Computed values

According to r²SCAN, Ta7Li3O19 [P63/m, No. 176] has a main component Vzz of the EFG tensor at Li of -0.52 ×10²¹ V/m², a Li quadrupolar asymmetry parameter ηQ of 0.36, a magnitude of the Li quadrupole coupling constant of 0.506 MHz and a highest nuclear quadrupole resonance frequency of lithium of 0.259 MHz. At the r²SCAN level, Cu2ZnSnSe2S2 [Fmm2] shows a main component Vzz of the EFG tensor at S of 10.1 ×10²¹ V/m², a S quadrupolar asymmetry parameter ηQ of 0.21, a magnitude of the S quadrupole coupling constant of 16.9 MHz and a highest nuclear quadrupole resonance frequency of sulfur of 8.52 MHz.